Calculated properties

Crystal, Symmetry, Case, Functional, Remark, "r_min(Bi–Ga), charge state q = +1 [angstrom]", off-centre displacement of the Bi atom at charge +1 [angstrom]
zinc-blende GaAs, F-43m, Bi on As's site, DD-RSH-CAM, this charge state isn't settled, 2.63, 0.02